Simulation summary

With HSE06 ΔSCF on r2SCAN+rVV10 geometries, we obtain for a surface Zn atom (bonded to 4 O, and to Cl of the adsorbate; 3.4 Å below the adsorbate-free surface's top heavy atom) beside intact adsorbed SiCl4 on amorphous InGaZnO4 surface at a coverage of 6.9 OH per nm² (surface concentration Γ = 0.86 nm⁻²) (remark: its lab check passed, but had no case like this; one small patch, and a learned potential made the glass; the surface is metastable, as it has a lower form; its calibration, in a metal, may not carry over; at best metastable, as a reacted form is lower) a Zn 2p3/2 core ionization energy (relative to the vacuum level of the surface with no adsorbate, calibrated using one experimental peak) of 1026.22 eV.